DD-PBE0 on HSE06 geometries gives Al_Si in tetragonal O4 Si1 Zr1 (No. 141) (charge 0, spin 1/2, about Cs symmetry, nucleus: Zr with 8 O at 2.10 to 2.36 Å, 2.36 Å from the atom with the most spin) (remark: a lower, rearranged state exists) a quadrupole coupling eQVzz/h of ⁹¹Zr of -22.3 MHz and a net spin on the atom (in its Voronoi cell) of -0.010 electrons.

ωB97X-D3(BJ) predicts that the gas-phase ligand exchange BHBr2 + AlH3 → BH2Br + AlH2Br has a B-H distance (new bond in the first product) of 1.19 Å, a B-H Mayer bond order (new bond in the first product) of 0.98, a Hirshfeld charge on the B in the first product of 0.15 e, a Al-Br distance (new bond in the second product) of 2.25 Å, a Al-Br Mayer bond order (new bond in the second product) of 1.18 and a Hirshfeld charge on the Al in the second product of 0.49 e.

r2SCAN ΔSCF gives an In atom (with a share of the trapped electrons; neighbours O at 2.10, 2.10 and 2.14 Å; nearest metal In at 2.84 Å; 1.42 Å from the defect) at an O vacancy (charge 0; the missing O was bonded to 4 In; nearest metals In at 1.4 Å, In at 2.0 Å, In at 2.4 Å, In at 2.8 Å and Zn at 3.7 Å) in In-Zn-O in the amorphous phase (In:Zn at. ratio 2:1) (remark: not checked against measurements; a learned potential made the glass) a core-level In 3d binding-energy shift (relative to its element's mean in the defect-free film) of 0.15 eV.

r2SCAN with semicore states gives an O atom (bonded to 2 In and 1 Ga at 1.88 to 2.18 Å) in In-Ga-O in the amorphous phase (In:Ga at. ratio 1:1) (defect-free, quenched sample 6) (remark: such values missed their lab check; a learned potential made the glass) a quadrupole coupling C_Q of ¹⁷O of 2.74 MHz.

PBEsol at r2SCAN's lattice gives Al on Sc's site next to N on O's site in cubic Sc2O3 (Ia-3) (charge 0, C1 symmetry, atom: the defect's N, with 1 Al, 3 Sc and 2 O as neighbours) a single-atom (Einstein) wavenumber (stiffest axis, with all other atoms held) of 546 cm-1.

r2SCAN with HSE06 band edges predicts that Mn_Al in luzonite-type Ga₀.₇₅Al₀.₂₅As (an ordered alloy, in the growth that favours it most, with chemical potentials relative to the elements of -1.03 eV for Mn and -1.25 eV for Al) (remark: the defect may not keep this charge in a larger cell; not checked against measurements) has a formation energy with Fermi level at valence band top (charge +2) of 1.93 eV and a formation energy with Fermi level at valence band top (charge -2) of 3.99 eV.

r2SCAN with HSE06 band edges predicts that Niᵢ in YAG (Y₃Al₅O₁₂) (in the growth that favours it most, with chemical potentials relative to the elements of 0 eV for Ni) (remark: a lower state may be missing; not checked against measurements) has a formation energy with Fermi level at valence band top (charge +2) of -2.17 eV, a formation energy with Fermi level at valence band top (charge +1) of 0.94 eV, a formation energy with Fermi level at valence band top (charge 0) of 5.08 eV and a formation energy with Fermi level in mid gap of 4.06 eV.

rev-vdW-DF2 gives Al(CH₃)₂ on Al/Cu-terminated η2-CuAl(001) (axis setting b < c < a) a work function change on adsorption (one adsorbate per 1.23 nm²) of -0.09 eV and a highest harmonic wavenumber of the adsorbate of 3007 cm-1.

HISS gives Hf_Y in cubic Y₂O₃ (No. 206) (on the Y site with 6 O neighbours at a mean 2.28 Å, net spin 1 μB at charge 0 and 0 μB at charge -1, in a metastable form at charge -1) (remark: a lower electronic state was found; the host also self-traps holes; such values missed their lab check) a vertical emission energy if radiative (hole capture at charge -1) of 5.39 eV.

BEEF-vdW on rescaled rev-vdW-DF2 geometries gives Sc substituting for one Al atom at a depth of 5.4 Å in Al-terminated Al₃Ti(110) (remark: the same calculation in rev-vdW-DF2 missed its lab check on pure metals) a substitution energy (Sc taken from solid Sc, Al returned to solid Al) of 1.04 eV.

r2SCAN ΔSCF on r2SCAN+rVV10 geometries gives a C atom (bonded to 3 H and Si; one of 3 alike) of intact adsorbed SiMe3(NMe2) on pristine (001) facet of C54-type TiSi₂ (coverage 0.64 per nm²) (remark: not checked against measurements; the thin slab distorts; the surface is metastable, as it has a lower form; a bond of the surface opens; the hole is probably overscreened in this small cell; a charge-transfer final state, so the main line may lie higher) a core-level C 1s binding-energy shift (relative to C bonded to 3 H and Si in gaseous SiMe3(NMe2), after adding the adsorbate-free surface's work function) of -0.33 eV.

r2SCAN+rVV10//rev-vdW-DF2 gives Cl loss from adsorbed Al(CH₃)₂Cl to give Al(CH₃)₂* and Cl* on the Al/Ni termination of NiAl(110) in the presence of preadsorbed Ni (22.4 atoms nm⁻²) (0.94 nm² cell) (remark: the same calculation in rev-vdW-DF2 missed its lab check on clean surfaces' barriers; may include the slab's own magnetism; an adsorbed state may be short-lived; the surface itself rearranges; the layer rearranges into a lower form than its reference; the layer rearranges into a higher form than its reference, and a lower one may exist) a reverse activation barrier from the separately adsorbed products of 0.28 eV.

RPBE//rev-vdW-DF2 gives AlH(CH₃) on Al-terminated RuAl(100) with 14.9 preadsorbed Al atoms per nm² (1.07 nm² cell) (remark: the same calculation in rev-vdW-DF2 missed its lab check on clean surfaces; the layer is metastable) a formation energy (against Al(s) and CH4(g)) of 0.62 eV and a change in adsorption energy from the clean surface (positive if weaker) of 0.08 eV.

DFT-HSE06 predicts that P migration by the interstitial mechanism in rhombohedral LaAlO3 (R-3c) (path: the lowest for long-range travel, charge -1) (remark: rough, as the host's stress is far from linear; depends on the cell's size; a rival form or path lies close; not checked against measurements) has a migration volume (positive if pressure raises the barrier) of 6.3 Å³, a slope of the migration barrier with tensile biaxial strain in the (001) plane of -74 meV/%, a slope of the migration barrier with tensile strain under uniaxial stress along [100] (minimum over orientations) of -54 meV/% and a slope of the migration barrier with tensile strain under uniaxial stress along [100] (maximum over orientations) of 3 meV/%.

HSE06 on r2SCAN geometries predicts that an In atom (neighbours O at 2.10, 2.10, 2.11, 2.16 and 2.45 Å; nearest metal In at 3.09 Å; 4.9 Å from the defect) at an O vacancy holding one H (charge 0; as H on metal; the missing O was bonded to 1 Ga and 2 Zn; nearest metals Zn at 1.6 Å, Zn at 2.0 Å, Ga at 2.3 Å, In at 3.1 Å and Ga at 3.4 Å) in amorphous In-Ga-Zn oxide (In:Ga:Zn = 5:1:3) (remark: not checked against measurements; a learned potential made the glass; it may ionize in a larger cell; this method's Ga and In couplings were 30 to 70% too small in two measured radicals; the isotropic part lacks core polarization; this form is never the stable one in HSE06) has an isotropic ¹¹⁵In hyperfine coupling of 208 MHz, a principal ¹¹⁵In hyperfine value (smallest in size) of 198 MHz, a principal ¹¹⁵In hyperfine value (middle in size) of 200 MHz and a principal ¹¹⁵In hyperfine value (largest in size) of 225 MHz.

r2SCAN ΔSCF gives an In atom (with a share of the trapped electrons; neighbours O at 2.12, 2.14, 2.16 and 2.42 Å; nearest metal Ga at 2.80 Å; 2.63 Å from the defect) at interstitial H (charge -1; as a hydroxyl; nearest metals Zn at 2.4 Å, Zn at 2.5 Å, In at 2.6 Å, Ga at 2.9 Å and Ga at 3.3 Å) in amorphous In-Ga-Zn-O (In:Ga:Zn = 2:3:1) (remark: not checked against measurements; a learned potential made the glass; metals trap two of the electrons, and in HSE06 such forms are almost never as stable as charge +1; includes a lasting rearrangement of the glass; without the cell's charged background, about 0.2 eV higher per unit of positive charge) a core-level In 3d binding-energy shift (relative to its element's mean in the defect-free film) of -0.20 eV.

HSE06 on r2SCAN geometries gives interstitial Li at the Si core of the Lomer edge dislocation in SiC (F-43m) (Burgers vector 1/2⟨110⟩, line along ⟨110⟩, glide plane (001), core structure: 5/7 ring, one defect per 12.3 Å of line) (remark: the same calculation in r2SCAN missed its lab check in Si; the crystal between the cell's cores is strongly sheared) a binding energy to the dislocation (positive if they attract, charge +1) of 1.58 eV.

PBEsol on HSE06 geometries gives the Zr_La–Hᵢ complex in hexagonal La₂O₃ (charge +1, spin 1/2, about C1 symmetry, nucleus: La with 7 O at 2.33 to 2.94 Å and 1 H at 2.71 Å, 2.71 Å from the atom with the most spin) (remark: hardly checked against measurements for such a metal; this charge is never the stable one; the isotropic part lacks core polarization) an isotropic ¹³⁹La hyperfine coupling a of 51.5 MHz and an axial ¹³⁹La hyperfine coupling b (A∥ = a + 2b) of 6.99 MHz.

r2SCAN+rVV10 predicts that diamond(100)-(2×1), with one H on each dimer atom, after replacing 1.0 H per nm² by F (1.01 nm² cell) (remark: from a provisional projection) has a mean F-C ICOHP (added F bonded to 1 C) of -11.18 eV and a mean F-C bond order ICOBI (added F bonded to 1 C) of 0.84.

r2SCAN molecular dynamics predicts that the recoil ejection of H from the surface of initially bare α-quartz SiO2(0001), closed by siloxane bridges, then modified (added HCl: 3.5 per nm²) (kick along the outward normal to the H atom, which has 1 H-O bond to the surface and is outermost, 1.44 nm² cell at 0 K, one trajectory after a recoil of 5.906 eV) has a force pulling the H back (at 1.73 fs) of 6.06 eV/Å, a force pulling the H back (at 4.29 fs) of 2.91 eV/Å, a force pulling the H back (at 9.49 fs) of 0.42 eV/Å, a force pulling the H back (at 16.7 fs) of 0.00 eV/Å and a force pulling the H back (at 23.25 fs) of 0.01 eV/Å.

LAK ΔSCF on r2SCAN geometries gives an O atom (neighbours Ga at 1.88 Å (which has 4 O), Ga at 1.88 Å (4 O), Ga at 1.94 Å (4 O)) in In-Ga-O in the amorphous phase (In:Ga at. ratio 1:5) (defect-free, quenched sample 5) (remark: not checked against measurements; a learned potential made the glass) a core-level O 1s binding-energy shift (relative to its element's mean in the defect-free film) of 0.52 eV.

LAK on r2SCAN geometries predicts that β-Ga2O3 (C2/m) with Ta on 4.17% of the Ga sites (1.6×10²¹ cm⁻³) (periodic array of neutral dopants, site beside 6 O, at the undoped r2SCAN lattice, site symmetry m, no spin-orbit coupling) (remark: not checked against measurements) has a Fermi level above the conduction band edge (undoped host with as many electrons in jellium) of 1.343 eV.

HISS gives S on N's site next to a vacancy of Ga in wurtzite GaN (P63mc) (net spin 2 μB at charge 0 and 1 μB at charge -1) (remark: this method missed its lab check) a transition level above valence band (0/-1) of 1.95 eV and a transition level below conduction band (0/-1) of 2.10 eV.

PBE0-D3(BJ) on a saddle from the learned potential OrbMol-v2 gives the bimolecular gas-phase insertion step SiCl₂ + RuOF₄ → RuO(SiCl₂F)F₃ (remark: not checked against measurements; DFT didn't confirm this saddle) a transition-state electronic energy relative to the separated reactants (singlet path) of -5.4 kJ/mol.

r2SCAN with half a core hole predicts that an O atom (neighbours Ga at 1.85 Å (which has 4 O), Ga at 1.90 Å (3 O), Ga at 1.93 Å (4 O); 2.2 Å from the defect) at an O vacancy (charge 0; the missing O was bonded to 4 Ga; nearest metals Ga at 1.8 Å, Ga at 2.1 Å, Ga at 2.3 Å, Ga at 2.3 Å and Ga at 3.2 Å) in amorphous In-Ga oxide (In:Ga = 1:2) (1 eV broadening, energy scale calibrated to ZnO's measured peak) (remark: not checked against measurements; a learned potential made the glass) has a peak cross-section of the O K-edge absorption (1st of 2 peaks) of 1.38 Mb and a peak cross-section of the O K-edge absorption (2nd of 2 peaks) of 0.83 Mb.

DD-PBE0 on r2SCAN geometries predicts that amorphous TiO₂ with one added Rh atom (mean over cells' lowest sites) (remark: not checked against measurements; a learned potential made the glass) has a transition level above valence band (+3/+1) of 2.72 eV.

PBEsol + transition-state theory with r2SCAN vibrations predicts that the vacancy formed by removing one surface Si atom from Si-terminated C11b WSi₂(101) (ideal cut, lowest-energy termination) (remark: the same calculation in r2SCAN missed its lab check on pure metals' adatoms; this ideal face wouldn't be stable in equilibrium) has a log10 of the defect's own diffusion coefficient in cm²/s at 300 °C (along [010]) of -11.7.

DFT-PBEsol gives Ge at a Σ = 13 (320)[001] symmetric tilt GB in face-centred cubic Cu (one solute atom per 0.69 nm²) (remark: only its sign in r2SCAN was checked against measurements) a Rice-Wang change in the work of separation per solute atom (negative if embrittling) (solute at its most stable site on either fracture surface) of -0.66 eV.

HISS gives the Mg_Hf–Hᵢ complex in ordered Hf₀.₅Zr₀.₅O₂ (No. 7) (net spin 1 μB at charge 0 and 0 μB at charge -1, in a metastable form at charge -1) (remark: one charge is never the lowest (negative U); such values missed their lab check) an emission width at 0 K (electron capture at charge 0) of 0.61 eV.

RPBE predicts that a 3-atom Bi cluster on θ-TaN(0001) with a full layer of NH in the sites of the next N (lowest form found, unreacted with the surface) (remark: the same calculation in r2SCAN+rVV10 missed its lab check; an idealized termination) has a binding energy per atom against free atoms (positive if bound) of 1.49 eV.

optB88-vdW//rev-vdW-DF2 predicts that the bond scission CH₃CH(CH₃)OH(a) → CH₃C(CH₃)OH(a) + H(a) on Mo(110) with an ethylbenzene adlayer of 1.7 molecules/nm² (1.75 nm² cell, PhEt: ethylbenzene) (remark: the same calculation in rev-vdW-DF2 missed its lab check on clean surfaces' barriers; the search may have missed a lower arrangement of the layer; the clean surface's cell may differ in width) has an energy of the transition state less that on the clean surface, both relative to the gas of 0.26 eV.

PBEsol ΔSCF on r2SCAN+rVV10 geometries gives a Cl atom (in Cl4Ta; bonded to Ta, and to Ti of the surface; one of 4 alike) of the adsorbed product of the step TaCl5 → TaCl4* + Cl* on bare TiN(100) surface (coverage 0.86 per nm²) (remark: not checked against measurements; the product may have lower forms) a core-level Cl 2p3/2 binding-energy shift (relative to Cl bonded to Ta in gaseous TaCl5, a mean over 5 such atoms, after adding the adsorbate-free surface's work function) of -3.60 eV.